Br5 K1 Na4 [Immm] / AM05 / directionally averaged hole effective mass (harmonic mean): 1.401 m_e
Mg2HgZnSe4 [R3m] / PBEsol / directionally averaged hole effective mass (harmonic mean): 0.213 m_e / Voigt–Reuss–Hill shear modulus: 16.47 GPa / Young's modulus E in the Hill approximation: 44.66 GPa / single-crystal elastic constant C11: 77.56 GPa / single-crystal elastic constant C12: 38.80 GPa
Al1 Cu1 S2 [R-3m] / r²SCAN / directionally averaged hole effective mass (harmonic mean): 0.739 m_e; vs experiment: Al1 Cu1 S2 (I-42d): hole mass = 1.1 m_e (single crystal, heavy holes, topmost valence band V1, from exciton translation mass 1.0-1.3, exciton reflectivity analysis)
Li2 Sn1 Te3 [Imm2] / TM (remark: doubtful) / directionally averaged hole effective mass (harmonic mean): 0.948 m_e
As1 I1 Se1 [C2/m] / LDA / directionally averaged hole effective mass (harmonic mean): 0.688 m_e
Na2AuGaF6 [C2/m], -0.5% biaxial strain in the (100) plane / HSE06 (remark: doubtful) / directionally averaged hole effective mass (harmonic mean): 5.707 m_e
Ag2 Ga2 S5 Zn1 [Cm], -1.5% biaxial strain parallel to (001), zero out-of-plane strain / r²SCAN / directionally averaged hole effective mass (harmonic mean): 0.803 m_e / half-trace of the in-plane stress tensor (compression negative): -2.459 GPa
O10 Sn3 Sr4 [I4/mmm], +2.4% biaxial strain parallel to (100), zero out-of-plane strain / r²SCAN / directionally averaged hole effective mass (harmonic mean): 1.322 m_e / half-trace of the in-plane stress tensor (compression negative): 7.542 GPa
Cd1 Mg2 S2 Te1 [Cmc2_1], biaxial ε∥ = +1.5%, (001) plane / r²SCAN (remark: doubtful) / directionally averaged hole effective mass (harmonic mean): 1.952 m_e
Bi1 Cl6 Li2 Tl1 [R-3] / PBEsol / directionally averaged hole effective mass (harmonic mean): 0.761 m_e
SiSn [F-43m], -0.75% biaxial strain in the (111) plane / PBEsol / directionally averaged hole effective mass (harmonic mean): 0.092 m_e / strain energy Es: 1.452 meV per atom / half-trace of the in-plane stress tensor (compression negative): -1.083 GPa
Ba6 O8 Sn1 [Fm-3m] / WC (remark: doubtful) / directionally averaged hole effective mass (harmonic mean): 1.039 m_e
Li2 Na1 Rh3 S6 [R-3], uniaxial strain ∥ [0001]: +1.6% / HSE06 / directionally averaged hole effective mass (harmonic mean): 1.507 m_e / strain energy Es: 1.069 meV per atom / uniaxial stress (tension positive): 1.305 GPa
N1 O1 Sb1 [I2_12_12_1] / PBEsol / directionally averaged hole effective mass (harmonic mean): 2.809 m_e
SrSnS2 [R-3m] / mBEEF / directionally averaged hole effective mass (harmonic mean): 0.405 m_e / relative total energy (Amm2 phase taken as zero): 29.78 meV per atom
Cs2ThI6 [Fm-3m] / PBEsol+SOC / directionally averaged hole effective mass (harmonic mean): 0.995 m_e
C6H8N2O2 [P2_1/c] / rVV10 / directionally averaged hole effective mass (harmonic mean): 2.852 m_e
Ag1 Cu1 O4 Sb2 [P1] / r²SCAN (remark: doubtful) / directionally averaged hole effective mass (harmonic mean): 3.616 m_e
Au3NbS3Se [R3m] / PBEsol / directionally averaged hole effective mass (harmonic mean): 0.463 m_e / Voigt–Reuss–Hill shear modulus: 21.22 GPa / Young's modulus E in the Hill approximation: 54.36 GPa / single-crystal elastic constant C11: 68.89 GPa / single-crystal elastic constant C12: 25.48 GPa
Ga1 O3 Y1 [P4mm] / rev-vdW-DF2 (remark: doubtful) / directionally averaged hole effective mass (harmonic mean): 1.032 m_e
Ga1 H1 Si1 Sr1 [P3m1], biaxial ε∥ = -2.4%, (10-10) plane / r²SCAN (remark: doubtful) / directionally averaged hole effective mass (harmonic mean): 0.910 m_e
Ag1 C2 N3 [Pnma], biaxial ε∥ = +1.5%, (001) plane / PBEsol / directionally averaged hole effective mass (harmonic mean): 1.159 m_e / strain energy Es: 0.141 meV per atom / half-trace of the in-plane stress tensor (compression negative): 0.196 GPa
Hf2 O9 Pb3 Zr1 [Cm] / r²SCAN (remark: doubtful) / directionally averaged hole effective mass (harmonic mean): 0.844 m_e
Cl1 F3 Ge1 [Cmc2_1], P = 3 GPa / r²SCAN (remark: doubtful) / directionally averaged hole effective mass (harmonic mean): 3.005 m_e
F6 Ge4 Te1 [R3] / r2SCAN+rVV10 (remark: doubtful) / directionally averaged hole effective mass (harmonic mean): 0.438 m_e
C3H9ClSi [P2_1/m], P = 4 GPa / TM / directionally averaged hole effective mass (harmonic mean): 1.507 m_e
C6H6Al2F2O4 [P-1] / rVV10 (remark: doubtful) / directionally averaged hole effective mass (harmonic mean): 1.816 m_e
C15H15N3O2 [P-1], P = 1 GPa / r2SCAN+D3(BJ) / directionally averaged hole effective mass (harmonic mean): 2.420 m_e
Cd1 Mg1 Pb1 S4 Sn1 [I-4] / r²SCAN / directionally averaged hole effective mass (harmonic mean): 0.765 m_e
CdZnTiSe4 [I-4] / TPSS / directionally averaged hole effective mass (harmonic mean): 1.890 m_e
F2 I4 Pb1 Rb2 [I4/mmm], lattice fixed to that of Cs2PbF2I4 / PBEsol (remark: doubtful: the gap is so narrow that the bands may be inverted) / directionally averaged hole effective mass (harmonic mean): 0.761 m_e
Ba1 O6 Sb1 V1 [P312] / r²SCAN / directionally averaged hole effective mass (harmonic mean): 1.997 m_e / optical transition energy (median): 6.215 eV